First-principles data

## AuGe2Te4 (P-42m)
r²SCAN+rVV10 results
nearest neighbours (Au–Te): 2.69 Å
nearest neighbours (Ge–Te): 2.70 Å

## Al5 Ir1 Pd1 Sr1 (#44)
DFT (r2SCAN) results
nearest neighbours (Ir–Al): 2.37 Å
nearest neighbours (Pd–Al): 2.37 Å
nearest neighbours (Sr–Pd): 3.34 Å

## Au3 Mn1 Te4 (#215)
r²SCAN+rVV10 results
nearest neighbours (Au–Te): 2.70 Å
nearest neighbours (Mn–Te): 2.89 Å

## SrMg3Pd2 (P6/mmm)
DFT (r2SCAN) results
nearest neighbours (Mg–Pd): 2.73 Å
nearest neighbours (Sr–Pd): 3.22 Å

## ZrNiAl5 (P4/mmm)
DFT (r2SCAN) results
nearest neighbours (Ni–Al): 2.44 Å
nearest neighbours (Al–Al): 2.62 Å
nearest neighbours (Zr–Al): 2.89 Å

## MgNiF5 (P21/c)
r²SCAN+U results
nearest neighbours (Ni–F): 1.76 Å
nearest neighbours (Mg–F): 1.95 Å

## La6 P2 S3 Te1 (#12)
r²SCAN+rVV10 results
nearest neighbours (La–S): 2.89 Å
nearest neighbours (La–P): 2.97 Å
nearest neighbours (La–Te): 3.16 Å

## Mn4SnTe8 (R-3m)
r²SCAN+rVV10 results
nearest neighbours (Mn–Te): 2.75 Å
nearest neighbours (Sn–Te): 3.01 Å

## high-pressure hexagonal Li2CO3
DFT (r2SCAN) results
nearest neighbours (C–O): 1.29 Å
nearest neighbours (Li–O): 2.12 Å

## Bi1 Ca6 Si2 (#71)
DFT (r2SCAN) results
nearest neighbours (Si–Si): 2.38 Å
nearest neighbours (Ca–Si): 3.00 Å
nearest neighbours (Ca–Bi): 3.31 Å

## Cu2 K2 Pd1 Se4 (#12)
DFT (r2SCAN) results
nearest neighbours (Cu–Se): 2.42 Å
nearest neighbours (Pd–Se): 2.60 Å
nearest neighbours (K–Se): 3.27 Å

## Co8 Hf1 Zn3 (#156)
DFT (r2SCAN) results
nearest neighbours (Co–Co): 2.30 Å
nearest neighbours (Co–Zn): 2.68 Å
nearest neighbours (Hf–Co): 2.78 Å

## Nb3 Ta13 (#38)
DFT (r2SCAN) results
nearest neighbours (Nb–Nb): 2.85 Å
nearest neighbours (Ta–Nb): 2.85 Å

## ZnPO3F (P-1)
DFT (r2SCAN) results
nearest neighbours (P–O): 1.49 Å
nearest neighbours (P–F): 1.55 Å
nearest neighbours (Zn–O): 1.90 Å

## Fe3 Ga16 Sc4 (#123)
DFT (r2SCAN) results
nearest neighbours (Fe–Ga): 2.35 Å
nearest neighbours (Ga–Ga): 2.56 Å
nearest neighbours (Sc–Ga): 2.91 Å

## Cs2 Ge1 Mg1 S4 (#70)
r²SCAN+rVV10 results
nearest neighbours (Ge–S): 2.23 Å
nearest neighbours (Mg–S): 2.42 Å
nearest neighbours (Cs–S): 3.58 Å